DFT results

When tetragonal lithium zinc bromide (Li₂ZnBr₄) (P4̄2m, No. 111) is calculated with PBEsol+U+D3(BJ)-ATM, the frequency of the lowest Γ-point optical mode (negative values denote imaginary frequencies) is 55.36 cm^-1, the average high-frequency dielectric constant is 3.320, the orientationally averaged refractive index in the long-wavelength limit is 1.822 and the birefringence Δn (n_e − n_o) is -0.005.
When monoclinic Ni₄InSb (C2/m, No. 12) is calculated with DFT-PBEsol, the frequency of the lowest Γ-point optical mode (negative values denote imaginary frequencies) is -72.82 cm^-1.
When monoclinic CsRbIn₂I₆ (Cm, No. 8) (on the lattice of CsRbIn2Br6) is calculated with DFT (r2SCAN), the frequency of the lowest Γ-point optical mode (negative values denote imaginary frequencies) is 22.76 cm^-1, the average high-frequency dielectric constant is 3.974 and the orientationally averaged refractive index in the long-wavelength limit is 1.994.
We ran GFN1-xTB (tight binding) on rhombohedral Be₃MgSeTe₃ (R3m, No. 160) and found that its frequency of the lowest Γ-point optical mode (negative values denote imaginary frequencies) is 49.96 cm^-1.
We ran DFT-PBEsol on rhombohedral Pd₃CuNi₂In₆ (R3̄, No. 148) and found that its frequency of the lowest Γ-point optical mode (negative values denote imaginary frequencies) is 46.65 cm^-1.
We ran hybrid DFT (HSE06) on trigonal La₃Mg₂Ga (P3̄m1, No. 164) and found that its frequency of the lowest Γ-point optical mode (negative values denote imaginary frequencies) is 57.34 cm^-1.
We ran DFT (r2SCAN) on infinite-layer LaNiO₂ (-2% biaxial strain in the (100) plane) (remark: doubtful) and found that its frequency of the lowest Γ-point optical mode (negative values denote imaginary frequencies) is 103.0 cm^-1.
When rhombohedral Ti₃S₃Se₂Te (R3, No. 146) (+1.2% uniaxial strain along [0001]) is calculated with rVV10, the frequency of the lowest Γ-point optical mode (negative values denote imaginary frequencies) is 93.69 cm^-1.
When tetragonal Al₂GeS (I4̄2d, No. 122) (-1% biaxial strain in the (110) plane) is calculated with PBE0+SOC, the frequency of the lowest Γ-point optical mode (negative values denote imaginary frequencies) is 99.43 cm^-1.
When WC-type NbN (P-6m2) (-3% uniaxial strain along [11-20]) is calculated with DFT-PBEsol, the frequency of the lowest Γ-point optical mode (negative values denote imaginary frequencies) is 534.3 cm^-1.
We ran hybrid DFT (HSE06) on trigonal YSc₂S₃ (P3̄m1, No. 164) and found that its frequency of the lowest Γ-point optical mode (negative values denote imaginary frequencies) is 133.2 cm^-1.
We ran DFT-PBEsol on trigonal Na₂LiIrBr₆ (P3̄m1, No. 164) and found that its frequency of the lowest Γ-point optical mode (negative values denote imaginary frequencies) is -52.28 cm^-1, its average high-frequency dielectric constant is 3.468, its orientationally averaged refractive index in the long-wavelength limit is 1.862 and its birefringence Δn (n_e − n_o) is -0.065.
We ran DFT (r2SCAN) on famatinite-type Cu₃AsSe₄ (+1.6% uniaxial strain along [001], other dimensions held) and found that its frequency of the lowest Γ-point optical mode (negative values denote imaginary frequencies) is 64.59 cm^-1.
When cubic Li₂PdH₆ (Fm3̄m, No. 225) is calculated with PET-OMAD-S (machine-learned potential), the frequency of the lowest Γ-point optical mode (negative values denote imaginary frequencies) is -385.5 cm^-1.
When rhombohedral Rb₂AuH (R3̄m, No. 166) is calculated with WC, the frequency of the lowest Γ-point optical mode (negative values denote imaginary frequencies) is 60.68 cm^-1.
When V2Tl (I4/mmm) (on the lattice of Nb2Tl) is calculated with hybrid DFT (HSE06), the frequency of the lowest Γ-point optical mode (negative values denote imaginary frequencies) is 86.61 cm^-1.
We ran DFT-PBEsol on tetragonal CoPt₅Fe₂ (I4/mmm, No. 139) and found that its frequency of the lowest Γ-point optical mode (negative values denote imaginary frequencies) is 51.00 cm^-1.
When ErLuV2O8 (I-4) is calculated with PET-OMat-S (machine-learned potential), the frequency of the lowest Γ-point optical mode (negative values denote imaginary frequencies) is 106.5 cm^-1.
When monoclinic InAu₂Sb (Pm, No. 6) (+1.5% uniaxial strain along [010]) is calculated with MACE-MPA-0 (machine-learned potential), the frequency of the lowest Γ-point optical mode (negative values denote imaginary frequencies) is 32.18 cm^-1.
We ran DFT (r2SCAN) on tetragonal MnPtO₄ (I4₁md, No. 109) (remark: not the ground state) and found that its frequency of the lowest Γ-point optical mode (negative values denote imaginary frequencies) is -122.6 cm^-1.
We ran hybrid DFT (HSE06) on YLiSTe (R-3m) and found that its frequency of the lowest Γ-point optical mode (negative values denote imaginary frequencies) is 59.81 cm^-1.
When tetragonal Cu₂SiO₄ (I4̄2d, No. 122) is calculated with PET-OMat-S (machine-learned potential), the frequency of the lowest Γ-point optical mode (negative values denote imaginary frequencies) is 67.90 cm^-1.
When tetragonal TiMo₂Ga (P4/mmm, No. 123) is calculated with DFT-PBEsol, the frequency of the lowest Γ-point optical mode (negative values denote imaginary frequencies) is 175.0 cm^-1.
We ran MACE-MPA-0+D3(BJ) (machine-learned potential) on orthorhombic Sc₂OS₂ (Cmc2₁, No. 36) and found that its frequency of the lowest Γ-point optical mode (negative values denote imaginary frequencies) is 130.8 cm^-1.
We ran hybrid DFT (HSE06) on AlZn3 (R-3m) (+1.5% biaxial strain in the (0001) plane) (remark: doubtful: differences from other cells or methods may come from unequal k-meshes, smearings or other settings) and found that its frequency of the lowest Γ-point optical mode (negative values denote imaginary frequencies) is 69.32 cm^-1.
We ran hybrid DFT (HSE06) on CaScCu2Pb2 (P-3m1) and found that its frequency of the lowest Γ-point optical mode (negative values denote imaginary frequencies) is 53.63 cm^-1.
We ran DFT (r2SCAN) on TlSnGaF6 (P3) and found that its frequency of the lowest Γ-point optical mode (negative values denote imaginary frequencies) is -34.67 cm^-1, its average high-frequency dielectric constant is 2.821, its orientationally averaged refractive index in the long-wavelength limit is 1.680 and its birefringence Δn (n_e − n_o) is -0.072.
We ran DFT-PBEsol on VRuP (F-43m) and found that its frequency of the lowest Γ-point optical mode (negative values denote imaginary frequencies) is 255.7 cm^-1.
When monoclinic Li₂HgSiS₂Se₂ (C2, No. 5) is calculated with PET-OMat-S (machine-learned potential), the frequency of the lowest Γ-point optical mode (negative values denote imaginary frequencies) is 46.18 cm^-1.
We ran DFT (LDA) on wurtzite cadmium oxide (+4.5% biaxial strain in the (10-10) plane) and found that its frequency of the lowest Γ-point optical mode (negative values denote imaginary frequencies) is 48.60 cm^-1.
We ran HISS on cubic Mn₃Ga (Fm3̄m, No. 225) and found that its frequency of the lowest Γ-point optical mode (negative values denote imaginary frequencies) is 135.0 cm^-1.
We ran DFT-PBEsol on hexagonal SrCuGe (P6₃/mmc, No. 194) (+1.6% biaxial strain in the (11-20) plane) and found that its frequency of the lowest Γ-point optical mode (negative values denote imaginary frequencies) is 64.42 cm^-1.